First-principles data

compound  space group  system  theory  result  measured
tetragonal Fe3B  I-4  -  DFT-r2SCAN  density 7.50 g/cm3; energy above the convex hull of competing phases 38 meV atom⁻¹; cohesive energy E$_c$ 5.19 eV/atom; DOS(E$_F$) 0.50 per eV per atom  density 7.3 g/cm³ (tetragonal, theoretical density)
LiAlSnS$_4$  I-4, #82  -  r²SCAN+rVV10  density 2.92 g/cm3; energy above the convex hull of competing phases 47 meV atom⁻¹; cohesive energy E$_c$ 4.04 eV/atom  -
YPd3S4  Pm-3n  -  DFT-r2SCAN  density 6.00 g/cm3; energy above the convex hull of competing phases 3 meV atom⁻¹; cohesive energy E$_c$ 4.58 eV/atom; DOS(E$_F$) 0.42 per eV per atom  -
BiMnO(AsO4)  P-1  -  r²SCAN+U  density 6.25 g/cm3; energy above the convex hull of competing phases -24 meV atom⁻¹  -
Na$_2$Sr(SO$_4$)$_2$  R-3m, #166  -  DFT-r2SCAN  density 3.42 g/cm3; energy above the convex hull of competing phases 18 meV atom⁻¹; cohesive energy E$_c$ 4.67 eV/atom  -
HfTaB$_2$  Amm2, #38  -  DFT-r2SCAN  density 13.18 g/cm3; energy above the convex hull of competing phases 10 meV atom⁻¹; cohesive energy E$_c$ 7.51 eV/atom; DOS(E$_F$) 0.30 per eV per atom  -
CaMn$_2$SnO$_6$  P4$_2$/n, #86  -  r²SCAN+U  density 5.46 g/cm3; energy above the convex hull of competing phases 65 meV atom⁻¹; DOS(E$_F$) 0.12 per eV per atom  -
B2 iron monoaluminide  -  no spin  DFT-r2SCAN  density 6.00 g/cm3; cohesive energy E$_c$ 4.20 eV/atom; DOS(E$_F$) 1.361 per eV per atom  FeAl (Pm-3m): density 5.56 g/cm³
TiV$_2$O$_6$  Cm, #8  -  r²SCAN+U  density 4.15 g/cm3; energy above the convex hull of competing phases 87 meV atom⁻¹  -
Hf$_5$MnRu$_4$  P4/mmm, #123  -  DFT-r2SCAN  density 13.58 g/cm3; energy above the convex hull of competing phases 26 meV atom⁻¹; cohesive energy E$_c$ 6.76 eV/atom; DOS(E$_F$) 0.31 per eV per atom  -
V8O15  P-1  -  r²SCAN+U  density 4.65 g/cm3; energy above the convex hull of competing phases 3 meV atom⁻¹; DOS(E$_F$) 0.06 per eV per atom  -
dolomite-type SrSn(BO$_3$)$_2$  R-3, #148  -  DFT-r2SCAN  density 4.51 g/cm3; energy above the convex hull of competing phases -17 meV atom⁻¹; cohesive energy E$_c$ 6.07 eV/atom  -
Rb$_2$KInF$_6$  Fm-3m, #225  -  DFT-r2SCAN  density 3.84 g/cm3; energy above the convex hull of competing phases 15 meV atom⁻¹; cohesive energy E$_c$ 3.98 eV/atom  -
VFe$_3$Si$_2$  P-3m1, #164  -  DFT-r2SCAN  density 7.07 g/cm3; energy above the convex hull of competing phases 18 meV atom⁻¹; cohesive energy E$_c$ 4.99 eV/atom; DOS(E$_F$) 0.25 per eV per atom  -
Y$_4$GeS$_3$  R-3m, #166  -  DFT-PBEsol  density 5.08 g/cm3; energy above the convex hull of competing phases 57 meV atom⁻¹; DOS(E$_F$) 0.29 per eV per atom  -
Cu$_2$TcI$_6$  R-3, #148  -  DFT-r2SCAN  density 5.36 g/cm3; energy above the convex hull of competing phases 28 meV atom⁻¹; cohesive energy E$_c$ 2.61 eV/atom  -
cubic perovskite AgMgF$_3$  -  -  DFT-r2SCAN  density 5.25 g/cm3; energy above the convex hull of competing phases 15 meV atom⁻¹; cohesive energy E$_c$ 4.20 eV/atom  -
Ni$_2$SnO$_4$  Fd-3m, #227  -  r²SCAN+U  density 6.38 g/cm3; energy above the convex hull of competing phases 65 meV atom⁻¹  -
Ba$_2$HgTeO$_6$  C2/m, #12  -  DFT-r2SCAN  density 7.57 g/cm3; energy above the convex hull of competing phases -11 meV atom⁻¹; cohesive energy E$_c$ 4.32 eV/atom  -
BaZn$_2$F$_6$  P-31m, #162  -  DFT-r2SCAN  density 4.56 g/cm3; energy above the convex hull of competing phases 24 meV atom⁻¹; cohesive energy E$_c$ 4.26 eV/atom  -
NiGeO$_2$  P1, #1  -  r²SCAN+U+rVV10  density 5.81 g/cm3  -
Sb$_3$Se$_4$  C2/m, #12  -  vdW-DF-cx  density 6.01 g/cm3; energy above the convex hull of competing phases 63 meV atom⁻¹; DOS(E$_F$) 0.25 per eV per atom  -
Li2InAlTe4  I-4  -  r²SCAN+rVV10  density 4.44 g/cm3; energy above the convex hull of competing phases -1 meV atom⁻¹; cohesive energy E$_c$ 3.24 eV/atom  -
Cu$_2$ZnSiSe$_3$S  Cm, #8  -  DFT-r2SCAN  density 5.02 g/cm3; energy above the convex hull of competing phases 8 meV atom⁻¹; cohesive energy E$_c$ 3.59 eV/atom  -
ordered Mg$_{0.25}$Cd$_{0.25}$Zn$_{0.5}$Se  I-42m, #121  -  DFT-r2SCAN  density 4.84 g/cm3; energy above the convex hull of competing phases 17 meV atom⁻¹; cohesive energy E$_c$ 2.95 eV/atom  -
ZrFe$_4$As$_2$  P4$_2$/mnm, #136  -  DFT-r2SCAN  density 7.81 g/cm3; energy above the convex hull of competing phases 71 meV atom⁻¹; cohesive energy E$_c$ 4.65 eV/atom; DOS(E$_F$) 0.57 per eV per atom  -
TmNiGa  Pnma, #62  -  DFT-r2SCAN  density 9.66 g/cm3; energy above the convex hull of competing phases -36 meV atom⁻¹; DOS(E$_F$) 0.54 per eV per atom  -
Lu$_2$Mo$_4$O$_{15}$  P2$_1$/c, #14  -  DFT-r2SCAN  density 5.00 g/cm3; energy above the convex hull of competing phases -2 meV atom⁻¹; cohesive energy E$_c$ 6.10 eV/atom  -
sodium thioarsenate  I-43m, #217  -  r²SCAN+rVV10  density 2.65 g/cm3; energy above the convex hull of competing phases -31 meV atom⁻¹; cohesive energy E$_c$ 3.27 eV/atom  -
V$_5$As$_3$  P6$_3$/mcm, #193  -  DFT-r2SCAN  density 6.98 g/cm3; energy above the convex hull of competing phases 107 meV atom⁻¹; cohesive energy E$_c$ 4.49 eV/atom; DOS(E$_F$) 0.62 per eV per atom  -
Ti$_3$MoGa$_2$  P-3m1, #164  -  DFT-r2SCAN  density 6.74 g/cm3; energy above the convex hull of competing phases -45 meV atom⁻¹; cohesive energy E$_c$ 4.72 eV/atom; DOS(E$_F$) 0.44 per eV per atom  -
NbMoC  Fdd2  -  DFT-r2SCAN  density 8.46 g/cm3; energy above the convex hull of competing phases 85 meV atom⁻¹; cohesive energy E$_c$ 6.92 eV/atom; DOS(E$_F$) 0.46 per eV per atom  -